HSE gives Co on La's site in hexagonal La2O3 [P-3m1] (charge +1, spin 5/2, about C3v symmetry, nucleus: La with 7 O at 2.36 to 2.67 Å, 3.99 Å from the atom with the most spin, mean of 6 alike) (remark: hardly checked against measurements for such a metal; the isotropic part lacks core polarization) a principal ¹³⁹La hyperfine coupling of smallest magnitude of 2.05 MHz, an intermediate-magnitude principal value of the ¹³⁹La hyperfine tensor of 2.26 MHz and an eigenvalue of the ¹³⁹La hyperfine interaction tensor with the largest absolute value of 4.82 MHz.